DFT results

As substituting for Si (As_Si) (next to 4 Nb, 9 Si and 1 Ti) in TiNb2Si6 (space group C222, No. 21) (1 in 24) was studied in GGA-PBEsol, where its density of states N(E) averaged over approximately E_F ± 0.4 eV equals 0.309 states/eV per atom.
Sc substituting for Co (Sc_Co) in PdCoO2 delafossite (1 in 7) was studied in HISS, where its density of states N(E) averaged over approximately E_F ± 0.4 eV equals 0.075 states/eV per atom.